Computed values

ωB97X-D3(BJ) predicts that the reactant complex of the gas-phase insertion MoH2(EtCp)2 + SiH2 → MoH(EtCp)2(SiH3) (singlet) has an entropy at 298 K and 1 bar relative to the separated reactants of -165.5 J/(mol K) and a total Hirshfeld charge on the first reactant's atoms of 0.35 e.
ωB97X-D3(BJ) predicts that the prereaction complex for the ligand exchange SnH₂(CH₃)₂(g) + AlH₃(g) → SnH₃(CH₃)(g) + AlH₂(CH₃)(g) (singlet spin state) has an entropy at 298 K and 1 bar relative to the separated reactants of -119.1 J/(mol K), a Sn-Al distance (additional bond between the two reactants) of 3.09 Å, a Sn-Al Mayer bond order (additional bond between the two reactants) of 0.20, a H-Al distance (additional bond between the two reactants) of 1.85 Å, a H-Al Mayer bond order (additional bond between the two reactants) of 0.29 and a total Hirshfeld charge on the first reactant's atoms of 0.21 e.
ωB97X-D3(BJ) gives the prereaction complex for the ligand exchange RuHCl(CO)₃(g) + BH₃(g) → RuH₂(CO)₃(g) + BH₂Cl(g) (singlet spin state) an entropy at 298 K and 1 bar relative to the separated reactants of -153.3 J/(mol K), a Ru-B distance (additional bond between the two reactants) of 2.26 Å, a Ru-B Mayer bond order (additional bond between the two reactants) of 0.54 and a total Hirshfeld charge on the first reactant's atoms of 0.15 e.
ωB97X-D3(BJ) predicts that the product complex of the gas-phase ligand exchange Rh(C2H4)2(acac) + GeH4 → RhH(C2H4)2 + GeH3OC(CH3)(CHC(CH3)(O)) (singlet; acac: acetylacetonate) has an entropy at 298 K and 1 bar relative to the separated reactants of -140.5 J/(mol K) and a total Hirshfeld charge on the first reactant's atoms of -0.16 e.
ωB97X-D3(BJ) gives the reactant adduct of the vapor-phase abstraction step Nb(CH₃)₃Cl₂ + NH₂ → Nb(CH₂)(CH₃)₂Cl₂ + NH₃ (multiplicity = 2) an entropy at 298 K and 1 bar relative to the separated reactants of -145.9 J/(mol K), a Nb-N distance (additional bond between the two reactants) of 2.15 Å, a Nb-N Mayer bond order (additional bond between the two reactants) of 0.63, a total Hirshfeld charge on the first reactant's atoms of -0.12 e and a net spin population on the first reactant's atoms of 0.26.
ωB97X-D3(BJ) gives the reactant complex of the gas-phase ligand exchange Mo((CH3)3CN)2(N(CH3)2)2 + SiH2Cl2 → Mo((CH3)3CN)2(N(CH3)2)Cl + SiH2ClN(CH3)2 (singlet) an entropy at 298 K and 1 bar relative to the separated reactants of -215.9 J/(mol K) and a total Hirshfeld charge on the first reactant's atoms of 0.29 e.
ωB97X-D3(BJ) predicts that the product complex of the gas-phase protolysis MgCp2 + HCOOH → Mg(HCOO)Cp + CpH (singlet) has an entropy at 298 K and 1 bar relative to the separated reactants of -138.5 J/(mol K) and a total Hirshfeld charge on the first reactant's atoms of 0.31 e.
ωB97X-D3(BJ) predicts that the product complex of the gas-phase abstraction Al(CH3CH(CH3)O)(CH3)2 + NH2 → Al(CH3CH(CH3)O)(CH2)(CH3) + NH3 (doublet) has an entropy at 298 K and 1 bar relative to the separated reactants of -154.0 J/(mol K), a Al-N distance (additional bond between the two reactants) of 2.06 Å, a Al-N Mayer bond order (additional bond between the two reactants) of 0.52, a total Hirshfeld charge on the first reactant's atoms of -0.15 e and a net spin population on the first reactant's atoms of 0.99.
ωB97X-D3(BJ) predicts that the pre-reaction complex of the gas-phase ligand exchange MoI₄ + SiH₃N(CH₃)₂ → Mo(N(CH₃)₂)I3 + SiH₃I (in the S = 1 spin state) has an entropy at 298 K and 1 bar relative to the separated reactants of -187.6 J/(mol K), a total Hirshfeld charge on the first reactant's atoms of -0.07 e and a net spin population on the first reactant's atoms of 1.95.
ωB97X-D3(BJ) gives the reactant complex of the gas-phase protolysis Rh(cod)Cp + HBr → Rh(cod)Br + CpH (singlet; cod: 1,5-cyclooctadiene) an entropy at 298 K and 1 bar relative to the separated reactants of -143.1 J/(mol K) and a total Hirshfeld charge on the first reactant's atoms of 0.04 e.
ωB97X-D3(BJ) gives the reactant complex of the gas-phase abstraction YCl3 + SiCl3 → YCl2 + SiCl4 (doublet) an entropy at 298 K and 1 bar relative to the separated reactants of -165.5 J/(mol K), a Y-Cl distance (additional bond between the two reactants) of 2.83 Å, a total Hirshfeld charge on the first reactant's atoms of -0.17 e and a net spin population on the first reactant's atoms of 0.19.
ωB97X-D3(BJ) gives an intermediate of the gas-phase ligand exchange Si(CH3)3(N(CH3)2) + SiCl(CH3)3 → SiCl(CH3)2(N(CH3)2) + Si(CH3)4 (singlet, whose only reacting bonds are the old Si-C and the new Si-C) an entropy at 298 K and 1 bar relative to the separated reactants of -177.7 J/(mol K), a H-Cl distance (additional bond between the two reactants) of 1.79 Å, a H-Cl Mayer bond order (additional bond between the two reactants) of 0.39 and a total Hirshfeld charge on the first reactant's atoms of 0.26 e.
ωB97X-D3(BJ) gives the product complex of the gas-phase ligand exchange Ir(CH2CHCH2)(CO)3 + SiH3N(CH3)2 → Ir(N(CH3)2)(CO)3 + SiH3CH2CHCH2 (singlet spin state) an entropy at 298 K and 1 bar relative to the separated reactants of -213.8 J/(mol K) and a total Hirshfeld charge on the first reactant's atoms of 0.19 e.
ωB97X-D3(BJ) predicts that the product complex of the gas-phase abstraction Mo(PhMe)2 + OH → Mo(cyclo[C(CH2)CHCHCHCHCH])(PhMe) + H2O (doublet) has an entropy at 298 K and 1 bar relative to the separated reactants of -112.4 J/(mol K), a total Hirshfeld charge on the first reactant's atoms of 0.16 e and a net spin population on the first reactant's atoms of 1.00.
ωB97X-D3(BJ) predicts that the reactant complex of the gas-phase protolysis TiCpCl3 + N2H4 → Ti(NH2NH)CpCl2 + HCl (singlet spin state) has an entropy at 298 K and 1 bar relative to the separated reactants of -204.4 J/(mol K) and a total Hirshfeld charge on the first reactant's atoms of -0.40 e.
ωB97X-D3(BJ) gives the pre-reactive complex in the gas-phase reaction of NbBr₅ with (CH₃)₃CNH₂ forming Nb((CH₃)₃CNH)Br₄ and HBr (singlet spin state) an entropy at 298 K and 1 bar relative to the separated reactants of -184.8 J/(mol K) and a total Hirshfeld charge on the first reactant's atoms of -0.17 e.
ωB97X-D3(BJ) predicts that the reactant complex of the gas-phase oxidative addition Ir(hfac)(CO) + CH3CH2I → Ir(C2H5)(hfac)I(CO) (singlet; hfac: hexafluoroacetylacetonate) has an entropy at 298 K and 1 bar relative to the separated reactants of -165.5 J/(mol K) and a total Hirshfeld charge on the first reactant's atoms of -0.31 e.
ωB97X-D3(BJ) gives the product complex of the gas-phase ligand exchange InF3 + TiCl4 → InClF2 + TiCl3F (singlet) an entropy at 298 K and 1 bar relative to the separated reactants of -143.2 J/(mol K), a In-Cl distance (additional bond between the two reactants) of 2.37 Å, a In-Cl Mayer bond order (additional bond between the two reactants) of 0.68, a F-Ti distance (additional bond between the two reactants) of 1.88 Å, a F-Ti Mayer bond order (additional bond between the two reactants) of 0.57 and a total Hirshfeld charge on the first reactant's atoms of -0.01 e.
ωB97X-D3(BJ) predicts that the prereaction complex for the ligand exchange MoH₂(O)Cl₂(g) + BH₃(g) → MoH₃(O)Cl(g) + BH₂Cl(g) (singlet spin state) has an entropy at 298 K and 1 bar relative to the separated reactants of -152.4 J/(mol K), a Mo-B distance (additional bond between the two reactants) of 2.16 Å, a Mo-B Mayer bond order (additional bond between the two reactants) of 0.65, a Mo-H distance (additional bond between the two reactants) of 2.17 Å, a Mo-H Mayer bond order (additional bond between the two reactants) of 0.15 and a H-B distance (additional bond between the two reactants) of 1.35 Å.
ωB97X-D3(BJ) predicts that the reactant complex of the gas-phase silylation Ti(N(CH3)2)4 + SiH2Cl2 → Ti(N(CH3)2)3(SiHCl2) + HN(CH3)2 (singlet) has an entropy at 298 K and 1 bar relative to the separated reactants of -203.5 J/(mol K), a Ti-Cl distance (additional bond between the two reactants) of 2.73 Å, a Ti-Cl Mayer bond order (additional bond between the two reactants) of 0.36, a N-Si distance (additional bond between the two reactants) of 1.97 Å, a N-Si Mayer bond order (additional bond between the two reactants) of 0.61 and a total Hirshfeld charge on the first reactant's atoms of 0.21 e.
ωB97X-D3(BJ) gives the product complex of the gas-phase ligand exchange WH(CH3)5 + BH3 → WH2(CH3)4 + BH2CH3 (singlet) an entropy at 298 K and 1 bar relative to the separated reactants of -156.7 J/(mol K), a W-B distance (additional bond between the two reactants) of 2.20 Å, a W-B Mayer bond order (additional bond between the two reactants) of 0.67, a W-H distance (shorter additional bond between the two reactants) of 2.00 Å, a W-H Mayer bond order (shorter additional bond between the two reactants) of 0.29 and a W-H distance (longer additional bond between the two reactants) of 2.04 Å.
ωB97X-D3(BJ) gives an intermediate of the gas-phase protolysis Ti(CH3)2Cp2 + HI → Ti(CH3)2CpI + CpH (singlet, whose only reacting bonds are the old Ti-C and the new H-C) an entropy at 298 K and 1 bar relative to the separated reactants of -131.1 J/(mol K) and a total Hirshfeld charge on the first reactant's atoms of 0.49 e.
ωB97X-D3(BJ) gives an intermediate of the gas-phase ligand exchange Ti(CH3)2Cl2 + Al(CH3)3 → Ti(CH3)3Cl + Al(CH3)2Cl (singlet, with both the old and the new bonds) an entropy at 298 K and 1 bar relative to the separated reactants of -193.1 J/(mol K), a Ti-Al distance (additional bond between the two reactants) of 2.76 Å, a Ti-Al Mayer bond order (additional bond between the two reactants) of 0.17, a Ti-C distance (additional bond between the two reactants) of 2.95 Å, a Ti-C Mayer bond order (additional bond between the two reactants) of 0.13 and a total Hirshfeld charge on the first reactant's atoms of -0.03 e.
ωB97X-D3(BJ) predicts that the product complex of the vapor-phase ligand redistribution HfHI₃ + SiH₄ → HfH₂I₂ + SiH₃I (singlet spin state) has an entropy at 298 K and 1 bar relative to the separated reactants of -127.9 J/(mol K) and a total Hirshfeld charge on the first reactant's atoms of 0.03 e.